{"formula": "CaY4Mg3Al4Hf4O24", "sg": "I-4", "xc": "DFT-r2SCAN", "mean atomic volume [A^3/atom]": 12.1}